## potassium lithium selenide KLiSe (P4/nmm, no. 129), pressurized to 1.5 GPa
GGA-PBEsol results
remark: without LO-TO splitting
highest-frequency Γ mode without LO–TO splitting: 390 cm-1

## ordered CaS0.25Se0.75 (Pmmm, no. 47)
GGA-PBEsol results
remark: without LO-TO splitting
highest-frequency Γ mode without LO–TO splitting: 249 cm-1

## hafnium niobium tantalum carbide HfNb2TaC4 (Pmmm, no. 47)
PET-MAD-S 1.6 (machine-learned potential) results
remark: without LO-TO splitting
highest-frequency Γ mode without LO–TO splitting: 640 cm-1

## BaSrPb intermetallic (F-43m, no. 216)
LDA results
remark: without LO-TO splitting
highest-frequency Γ mode without LO–TO splitting: 94 cm-1

## InAl3PSb3 (R3m, no. 160), -2% uniaxial deformation along [11-20]
r²SCAN results
remark: without LO-TO splitting
highest-frequency Γ mode without LO–TO splitting: 424 cm-1

## Zn7S3Te4 (Imm2), +1.5% shear strain between [001] and [100]
r²SCAN results
remark: without LO-TO splitting
highest-frequency Γ mode without LO–TO splitting: 322 cm-1

## HfAs (P4/nmm)
GGA-PBEsol results
remark: without LO-TO splitting
highest-frequency Γ mode without LO–TO splitting: 218 cm-1

## CdHfO3 (R-3), +1.6% biaxial strain in the (10-10) plane
HSE results
remark: without LO-TO splitting
highest-frequency Γ mode without LO–TO splitting: 648 cm-1

## B4N2AsP (Pm, no. 6), pressurized to 1.5 GPa
SevenNet-0 (machine-learned potential) results
remark: doubtful: it relaxed to a cell whose proportions differ from the given one's by over 8%; without LO-TO splitting
highest-frequency Γ mode without LO–TO splitting: 1077 cm-1

## EuZn3In (I4mm)
HSE results
remark: without LO-TO splitting
highest-frequency Γ mode without LO–TO splitting: 166 cm-1

## In2CO (P-4m2, no. 115)
r²SCAN results
remark: without LO-TO splitting
highest-frequency Γ mode without LO–TO splitting: 615 cm-1

## TaMo5 intermetallic (Cmmm, no. 65), under biaxial strain of +2% in the (001) plane
EAM (force field) results
remark: without LO-TO splitting
highest-frequency Γ mode without LO–TO splitting: 272 cm-1

## CaPtPb2O6 (Cmmm)
HSE results
remark: without LO-TO splitting
highest-frequency Γ mode without LO–TO splitting: 654 cm-1

## L12 TiAl3 (Pm-3m, no. 221)
EAM (force field) results
remark: without LO-TO splitting
highest-frequency Γ mode without LO–TO splitting: 390 cm-1

## Y3ScO6 (R-3)
r²SCAN results
remark: without LO-TO splitting
highest-frequency Γ mode without LO–TO splitting: 636 cm-1

## Hf2TiTaN (P4/mmm)
GGA-PBEsol results
remark: without LO-TO splitting
highest-frequency Γ mode without LO–TO splitting: 604 cm-1

## CsRbP2F8 (C2, no. 5), lattice fixed to that of CsRbAs2F8
GGA-PBEsol results
remark: without LO-TO splitting
highest-frequency Γ mode without LO–TO splitting: 778 cm-1

## Pd2Cd5Ag intermetallic (Cmmm, no. 65)
HSE results
remark: without LO-TO splitting
highest-frequency Γ mode without LO–TO splitting: 166 cm-1

## Al4NAs2Sb (I-4, no. 82)
GGA-PBEsol results
remark: without LO-TO splitting
highest-frequency Γ mode without LO–TO splitting: 555 cm-1

## PtRh3 intermetallic (Pm-3m, no. 221)
r²SCAN results
remark: without LO-TO splitting
highest-frequency Γ mode without LO–TO splitting: 227 cm-1

## NbVW intermetallic (P-3m1, no. 164), +1.8% [0001]/[1-100] shear strain
r²SCAN results
remark: without LO-TO splitting
highest-frequency Γ mode without LO–TO splitting: 273 cm-1

## ordered LiCl0.75Br0.25 (Pm-3m, no. 221)
WC results
remark: without LO-TO splitting
highest-frequency Γ mode without LO–TO splitting: 318 cm-1

## AuBiOSe (Cmme, no. 67), lattice fixed to that of AuBiOS
MACE-MPA-0 (machine-learned potential) results
remark: without LO-TO splitting
highest-frequency Γ mode without LO–TO splitting: 410 cm-1

## cadmium zirconium oxide Cd2ZrO4 (Pbam, no. 55)
r²SCAN results
remark: without LO-TO splitting
highest-frequency Γ mode without LO–TO splitting: 643 cm-1